Computed values

the CPSc<sub>3</sub>(110) surface [#63] (10.0 Å thin film) was studied in r²SCAN, where its N(E) within ~0.2 eV of E<sub>F</sub> equals 0.788 states/eV per atom.

Zr6AlAs2 [P-62m] was studied in r2SCAN+D3(BJ), where its N(E) within ~0.2 eV of E<sub>F</sub> equals 0.284 states/eV per atom.

Within optB88-vdW, In<sub>2</sub>IrZn [#194] is found to have a N(E) within ~0.2 eV of E<sub>F</sub> of 0.229 states/eV per atom.

the CuV<sub>9</sub>(010) surface [#65] (7.9 Å thin film) was studied in HSE, where its N(E) within ~0.2 eV of E<sub>F</sub> equals 0.788 states/eV per atom.

the Hf<sub>2</sub>NiSi<sub>2</sub>(010) surface [#12] (7.7 Å thin film) was studied in HSE, where its N(E) within ~0.2 eV of E<sub>F</sub> equals 0.432 states/eV per atom.

the AlLaZn(100) surface [#44] (6.9 Å thin film) was studied in r2SCAN+D4, where its N(E) within ~0.2 eV of E<sub>F</sub> equals 0.768 states/eV per atom.

Within r²SCAN, the Fe<sub>3</sub>SiW<sub>2</sub>(10-10) surface [#194] (4.1 Å thin film) is found to have a N(E) within ~0.2 eV of E<sub>F</sub> of 0.999 states/eV per atom, a near-E<sub>F</sub> spin polarization of 0.00 % and a maximum local spin moment of 2.940 μB.

Within r²SCAN, a thin (110)-oriented layer of Hf<sub>3</sub>RuZn<sub>2</sub> (approximately 9 Å thick) is found to have a N(E) within ~0.2 eV of E<sub>F</sub> of 0.713 states/eV per atom.

Within r²SCAN, Rh3CoGa4 [P4/mmm] is found to have a N(E) within ~0.2 eV of E<sub>F</sub> of 0.279 states/eV per atom, a near-E<sub>F</sub> spin polarization of 31.55 % and a maximum local spin moment of 1.086 μB.

Within WC, the Ba<sub>2</sub>NiO<sub>4</sub>(001) surface [#139] (6.4 Å thin film) is found to have a N(E) within ~0.2 eV of E<sub>F</sub> of 0.969 states/eV per atom.

Within GGA-PBEsol, a (010) film of Sc6Zn5Sn (about 7 Å thick ({110} on the underlying cubic axes), with Mg for the outermost Sc) is found to have a N(E) within ~0.2 eV of E<sub>F</sub> of 0.560 states/eV per atom.

the CoFeNi<sub>2</sub>(10-10) surface [#164] (6.4 Å thin film) was studied in HISS, where its N(E) within ~0.2 eV of E<sub>F</sub> equals 0.251 states/eV per atom, its near-E<sub>F</sub> spin polarization equals 10.03 % and its maximum local spin moment equals 3.260 μB.

the Hf<sub>2</sub>Se(0001) surface [#194] (12.2 Å thin film) was studied in r2SCAN+SOC, where its N(E) within ~0.2 eV of E<sub>F</sub> equals 1.280 states/eV per atom.

Within MS-B86bl, the Hf<sub>3</sub>MoRu<sub>2</sub>(110) surface [#123] (11.4 Å thin film) is found to have a N(E) within ~0.2 eV of E<sub>F</sub> of 0.928 states/eV per atom.

Within GGA-PBEsol, the CV<sub>3</sub>(010) surface [#62] (13.1 Å thin film) is found to have a N(E) within ~0.2 eV of E<sub>F</sub> of 0.968 states/eV per atom.

Within HISS, N<sub>4</sub>YZr<sub>4</sub> [#87] is found to have a N(E) within ~0.2 eV of E<sub>F</sub> of 0.273 states/eV per atom.

Within vdW-DF-cx, a thin (11-20)-oriented layer of LaNiSi<sub>2</sub> (≈8-Å-thick layer, indices in the ordered crystal's lattice basis) is found to have a N(E) within ~0.2 eV of E<sub>F</sub> of 0.412 states/eV per atom.

the As<sub>2</sub>Ba<sub>2</sub>Pt(010) surface [#12] (6.4 Å thin film) was studied in r²SCAN, where its N(E) within ~0.2 eV of E<sub>F</sub> equals 0.393 states/eV per atom.

the BaSr<sub>3</sub>Zn<sub>2</sub>(110) surface [#12] (8.6 Å thin film) was studied in HSE, where its N(E) within ~0.2 eV of E<sub>F</sub> equals 0.943 states/eV per atom.

Within r2SCAN+rVV10, the CoNi<sub>2</sub>V<sub>3</sub>(110) surface [#123] (3.5 Å thin film) is found to have a N(E) within ~0.2 eV of E<sub>F</sub> of 1.334 states/eV per atom.

the AuHf<sub>4</sub>N<sub>2</sub>Sn(11-20) surface [#187] (8.1 Å thin film) was studied in r2SCAN+SOC, where its N(E) within ~0.2 eV of E<sub>F</sub> equals 0.453 states/eV per atom.

the Ge<sub>6</sub>NiY<sub>2</sub>(010) surface [#38] (5.9 Å thin film) was studied in r²SCAN, where its N(E) within ~0.2 eV of E<sub>F</sub> equals 0.505 states/eV per atom.

the CrB-type BTi(100) surface (4.9 Å thin film) was studied in GGA-PBEsol, where its N(E) within ~0.2 eV of E<sub>F</sub> equals 0.867 states/eV per atom.

The (110) surface of PdAuSn [I4mm] (10.0 Å film) was studied in HSE, where its N(E) within ~0.2 eV of E<sub>F</sub> equals 0.232 states/eV per atom.